Simulation summary

Compound; Space group; Case; Theory; Lu solution energy E_sol [eV]; Lu solution enthalpy at saturation [eV]; Relaxation volume of the Lu solute [Å^3]; Binding energy Eb of the Lu–vacancy pair [eV]
Zr2Si; I4/mcm, #140; dilute Lu impurity; r2SCAN meta-GGA; 0.34; 0.44; 3.7; 0.20